{"formula": "hydroxylated m-HfO2(-111) with 2.3 terminal and 2.3 bridging OH groups per nm²", "case": "band of the antisymmetric Mo-F stretch of F bonded to Mo (mixed with the Mo-O stretch of OH bonded to Hf and Mo; one mode per cell) at the reacting site after the step O-MoF5* + H2O → O-MoF4(OH)* + HF (earlier: MoF6 binds at O-H and loses F as HF), supercell cross-section 1.3 nm²", "xc": "GGA-PBEsol", "remark": "such values missed their lab check in r2SCAN+rVV10; other bonds also changed, which the equation doesn't show; the product may have lower forms", "harm. freq. [1/cm]": 619}
{"formula": "amorphous SiO2 with 4.1 OH per nm²", "case": "band of the wag of CH2 bonded to C and Si (mixed with the rock of CH3 bonded to C; one mode per cell) at the reacting site before the step O-H* + O-Si(nPr)Cl2* → (O)2Si(nPr)Cl* + HCl (earlier: Si(nPr)Cl3 binds at O-H and loses Cl as HCl), 1.5 nm² cell", "xc": "rev-vdW-DF2", "remark": "such values missed their lab check in r2SCAN+rVV10; one small patch, and a learned potential made the glass", "harm. freq. [1/cm]": 1189}